DFT results

We ran PBEsol at r²SCAN's lattice on a Ti–N defect pair (Ti$_\text{In}$–N$_\text{O}$) in bixbyite indium oxide (Ia$\bar{3}$, cubic) (charge 0, C1 symmetry) (remark: the structure may be metastable in r2SCAN) and found that its d(N–Ti) at the defect is 1.862 Å.